First-principles data

We ran GGA-PBEsol on the band of the rock of CH3 bonded to N (mixed with the N-C stretch of CH2 bonded to N and Ru; the higher in wavenumber of 2 such; one mode per cell) at the reacting site after the step NMe2* → MeN=CH2* + H* (earlier: NMe2 is adsorbed alone) on pristine Ru(0001) slab (1.0 nm² per periodic cell) (remark: not checked against measurements; the product may have lower forms) and found that its IIR per cell (E ⊥ surface) is 0.8 km/mol.
When one impact of a neutral 25 eV Ar atom on Si(100)-(2×1), with one Br on each dimer atom (incident along the normal, aimed at a point 0.1 Å from the middle of the widest gap between the top atoms, on a line that passes 1.90 Å from Si 1.2 Å below the top and 0.15 Å from Si 2.5 Å below the top, slab at 0 K) is calculated with r2SCAN molecular dynamics (remark: not checked against measurements; the slab is thin for this impact; not converged with the k-mesh; one trajectory, not a mean), the relaxed Ar depth below the highest host atom (negative above), for the Ar that stays is 3.3 Å, the distance from the Ar that stays to the nearest Si atom (after relaxing) is 2.84 Å, the number of original slab bonds still broken between the remaining atoms after relaxation is 6 and the number of new bonds in the slab between the atoms that remain, after relaxing is 8.
When an anatase TiO2 supercell of 16 formula units containing 2 W substituted for Ti and 1 Ti vacancy (lowest-energy config. found, stress = 0, SG C2, ideal anatase axes, a ≤ b, single domain, const. strain, T = 0 K) is calculated with GGA-PBEsol (remark: the same calculation in r2SCAN+rVV10 missed its lab check), the smallest principal value of the zero-frequency dielectric tensor is 24.4, the middle principal value of the diagonalised static permittivity tensor is 61.9 and the maximum principal static relative permittivity is 66.2.
When Li_Ga–Be_Ga in monoclinic Ga2O3 (charge -2, spin 1/2, on the Ga site with 4 O at a mean 1.84 Å and the Ga site with 6 O at a mean 2.00 Å, about C1 symmetry, nucleus: O with 3 Ga at 1.86 to 1.95 Å, 2.67 Å from the atom with the most spin) is calculated with HSE, the p-orbital spin population in the atom's PAW sphere is 0.051 electrons.
When the reaction Ni(PF3)4* → Ni(PF3)3* + PF3* on Al/Ni-terminated NiAl(110) precovered with 1.8 PF3 per nm² (1.64 nm² cell) is calculated with r2SCAN+rVV10//rev-vdW-DF2 (remark: the same calculation in rev-vdW-DF2 missed its lab check on clean surfaces' barriers), the forward activation barrier from the adsorbed reactant is 1.56 eV, the transition-state energy referenced to the vapor-phase reactant is 0.89 eV and the difference in gas-referenced transition-state energy between the covered and clean surfaces (covered − clean) is -0.11 eV.
When an O atom (bonded to 3 In and 1 Zn; 3.25 Å from the defect) at an O vacancy with one H 3.9 Å away (charge -1; as H on metal; the missing O was bonded to 2 In and 1 Zn; the metals nearest to the vacant site are Ga at 1.1 Å, Zn at 1.8 Å, Zn at 2.0 Å, In at 3.3 Å and Zn at 3.4 Å) in amorphous multicomponent oxide with In, Ga and Zn cations in a mole ratio of 3:1:1 is calculated with HSE06 on r2SCAN geometries (remark: such values missed their lab check; a learned potential made the glass; it may ionize in a larger cell; metals trap two of the electrons, and in HSE06 such forms are almost never as stable as charge +1; the sign means little, as η is near 1), the ¹⁷O quadrupole coupling C_Q (eQV_zz/h) is 1.23 MHz.
When substitutional Ru on the Ce site in cubic ceria is calculated with HSE (remark: less sure for a partly filled d or f shell; r2SCAN misplaces the host's 4f levels; a charge may not be stable; the host's gap may be too narrow), the charge-state transition level (4+/3+) referenced to the VBM is 0.19 eV, the charge-state transition level (4+/3+) under the CBM is 3.44 eV, the charge-state transition level (−/2−) referenced to the VBM is 3.11 eV and the charge-state transition level (−/2−) under the CBM is 0.52 eV.
We ran DD-r2SCAN on Li_i–Si_Hf in monoclinic HfO2 in P21/c (lowest formation energy configuration for each q) (remark: not checked against measurements) and found that its charge-state transition level (+/−) referenced to the VBM is 5.14 eV, its pressure dependence of the (+1/-1) level above EV, d(ET − EV)/dP is 49 meV/GPa and its pressure coefficient of the energy separation from the (+1/-1) level up to the CBM is -41 meV/GPa.
When an O atom (bonded to 4 In; 3.89 Å from the defect) at interstitial H (charge -1; as a hydroxyl; nearest metals Ga at 2.3 Å, In at 2.7 Å, In at 2.8 Å, In at 2.9 Å and In at 3.1 Å) in amorphous InGaO_x (In/Ga = 3/1) is calculated with r²SCAN (remark: such values missed their lab check; a learned potential made the glass; metals trap two of the electrons, and in HSE06 such forms are almost never as stable as charge +1; includes a lasting rearrangement of the glass), the ¹⁷O quadrupole coupling C_Q (eQV_zz/h) is 1.75 MHz and the EFG tensor asymmetry is 0.80.
We ran ωB97X-D3(BJ) on the Ta(CH3)3Cl2···Si2H6 precursor complex on the gas-phase silylation pathway to Ta(SiH3)(CH3)2Cl2 + SiH3CH3 (singlet state) and found that its scissile Ta–C bond distance is 2.14 Å, its Ta-C MBO (bond broken on reaction) is 1.11, its interatomic distance for the Si–Si bond that undergoes cleavage is 2.33 Å, its Mayer bond order of the silicon–silicon bond that breaks during the reaction is 0.94, its Ta–Si distance (bond formed in the reaction) is 4.24 Å and its Ta–Si Mayer BO (bond made in the reaction) is 0.04.
When hexagonal Pd2Si in P-62m (Fe2P-type phase, stretched in the [2-1-10] direction under uniaxial stress conditions) is calculated with GGA-PBEsol (remark: the same calculation in r2SCAN missed its lab check), the ideal tensile strength (first maximum of the true stress) is 6.94 GPa.
When surface-bound COOH on aluminum-terminated Ni2Al3(10-11) is calculated with rev-vdW-DF2, the net adsorbate charge (Bader partitioning of the electron density) is -1.00 e, the change in work function due to adsorption of one adsorbate per 1.21 nm² is -0.29 eV and the harmonic ν_max of the adsorbate is 3469 1/cm.
When a Pd_Si center in cubic NiSi2 in Fm-3m (chemical potentials bounded by the elemental phases or spontaneous vacancy formation, competing compounds not considered) is calculated with r²SCAN (remark: not checked against measurements; may not be converged with the cell's size), the Pd impurity formation energy in the Ni-rich limit, referenced to bulk Pd is -1.37 eV and the Pd impurity formation energy in the Si-rich limit, referenced to bulk Pd is -1.20 eV.
We ran ωB97X-D3(BJ) on gaseous CoCp(CO)(OH2) (name: aqua(carbonyl)(cyclopentadienyl)cobalt) (remark: a ground state's spin is unsure) and found that its Hirshfeld charge q(Co) is 0.10 e, its charge on the Cp moiety from Hirshfeld population analysis is -0.20 e, its net Hirshfeld charge on coordinated CO is -0.06 e, its summed Hirshfeld atomic charges of the aqua ligand is 0.17 e, its Hirshfeld spin density on Co is 1.86 and its Hirshfeld spin on Cp is 0.15.
We ran r2SCAN on r2SCAN+rVV10 geometries on a free-standing (001) film of 6 cation layers cut from polar orthorhombic (Pca21) Hf0.5Zr0.5O2 (polar axis c, Hf and Zr in alternate planes, 1×2 cell, with 2 × (OH⁻ added on the positive face and H⁺ added on the negative face), doped with 2 Lu for Hf and 1 O vacancy per 53 Å² cell, dopants in the outermost cation layer at the polarization's negative face) (remark: not checked against measurements; sensitive to the arrangement of H) and found that its change in the vacuum level difference across the slab relative to the undoped slab (positively polarised face minus negatively polarised face) is 0.06 eV.
When a Zn atom (bonded to 4 O at 1.94 to 1.99 Å) in amorphous InZnO_x (In/Zn = 2/1) (non-defective cell, melt-quench realization 3) is calculated with HSE06 on r2SCAN geometries (remark: such values missed their lab check; a learned potential made the glass), the ⁶⁷Zn quadrupolar coupling constant C_Q is -9.1 MHz.
When the first transition state in the aqueous cleavage of the Si-O bond of Si(CH3)(OH)2-OSi(OH)3 (a cluster model of a low-k organosilicate) by HF with HCl (3 further explicit waters, etchant at 1 mol/L, its parts already together, associative path; at this point: Si-F forms and 2 H transfers) is calculated with B3LYP-D4/C-PCM, the length of the Si–O bond to the leaving group is 1.632 Å, the imaginary frequency magnitude is 239 1/cm, the length of the partially formed Si-F bond is 2.195 Å and the bond angle between the attacking and departing groups is 85 °.
When amorphous Ru54W36C10 (melt-quenched, atoms at rest) is calculated with LDA + Kubo-Greenwood on PBEsol geometries (remark: the same calculation in r2SCAN missed its lab check on glasses; a learned potential made the glass), the residual resistivity is 121 μΩ·cm.
When Zn on the Sc sublattice at the Σ5 (310)[001] symmetric tilt GB of Cu3Au-type Al3Sc (1.06 nm² per solute atom) is calculated with RPBE (remark: not checked against measurements), the ΔE_seg for the lowest-energy segregation site, bulk Al3Sc substitutional reference (negative = attractive) is -0.87 eV.
When the reaction La(PEt3)* + PEt3(g) → La(PEt3)2* at a top La atom (originally bonded to 8 Cl) on (10-10)-oriented LaCl3 surface (1.96 nm² slab cell) is calculated with rev-vdW-DF2//r2SCAN+rVV10 (remark: not checked against measurements; a state may be metastable), the ligand uptake energy (negative = exothermic) is -0.30 eV.
When O_i–Al_Ga in monoclinic InGaZnO4 in P2/m (cation-ordered cell, M = 1 μB at charge +1, M = 0 μB at charge 0) is calculated with DD-r2SCAN (remark: from an extrapolated curve; such values missed their lab check), the Franck–Condon energy EFC in final charge state +1, from the ground-state geometry of initial charge state 0 is 1.34 eV and the HR factor, q = +1, starting at the q = 0 geometry is 37.
We ran r2SCAN+rVV10 on the band of the symmetric Hf-O stretch of O bonded to C and Hf (mixed with the O-C stretch of CH3 bonded to O; one mode per cell) at the reacting site after the step O-Hf(OMe)3* + H2S → O-Hf(OMe)2(SH)* + MeOH (earlier: Hf(OMe)4 monomer binds at O-H and loses OMe as MeOH) on alpha-cristobalite SiO2 (101) surface carrying 4.9 × 10¹⁴ single silanols/cm² (1.6 nm² per periodic cell) (remark: the product may have lower forms) and found that its mean bond distance of the stretching bonds is 1.918 Å and its Cartesian harmonic force constant k coupling the two atoms along their bond is 23.5 eV/Å².
When a C atom (bonded to 1 H at 1.09 Å, 1 C at 1.68 Å and 2 Si at 1.86 Å; 0.5 Å from the defect's centre; 0.1 Å into the amorphous SiO2 from the interface at the Si face (0001) of 4H-SiC) at a C dangling bond (backed by three Si, a C adatom over a second-layer C) with added H (charge +2; 0.5 Å into the amorphous SiO2 from the interface at the Si face (0001) of 4H-SiC) in a stack of SiO2 on the polar faces of 4H-SiC (model 2) is calculated with r2SCAN ΔSCF on HSE06 geometries (remark: atoms' shifts narrowly missed their lab check; one small model of the interface; the defect has rebonded away from its first site), the C 1s chemical shift relative to the same atom in the absence of the defect is 2.34 eV.
We ran ωB97M-V//ωB97X-D3(BJ) on the gas-phase dissociation AlCl2(hmds)⁻ → AlCl2⁻ + hmds (hmds: bis(trimethylsilyl)amido) (remark: not checked against measurements) and found that its 0 K dissociation energy is 3.23 eV.